Computed values

Within mBEEF, Ti3VSi2Ge2 (space group Pmmm) is found to have a density of states within about 0.4 eV of the Fermi energy of 0.569 states/eV per atom.

A neutral vacancy on the Zn sublattice (site 2 of 4) in Ga$_{3}$Zn$_{7}$ (space group P$\bar{1}$) (30-atom supercell, Zn-rich conditions) was studied in PET-OMat-S (machine-learned potential), where its defect formation enthalpy ΔH$_{f}$ equals 0.22 eV.

The (10-10) surface of FrKI2 (space group R-3m) (9.0 Å film) was studied in hybrid DFT (HSE06), where its calculated band gap E$_{g}$ equals 3.46 eV.

Within HSE12s, FeSeO4 (space group Pmn21) (remark: not the ground state) is found to have a largest local magnetic moment (spin contribution) of 3.759 Bohr magnetons.